{"compound": "ordered Zn₀.₅Cd₀.₅O", "space_group": "P4̄m2, No. 115", "method": "GGA-PBEsol", "remark": "doubtful: the cell and its end members may not have kept one structure", "energy of mixing from ZnO and CdO in the F-43m structure [meV/atom]": 20.78}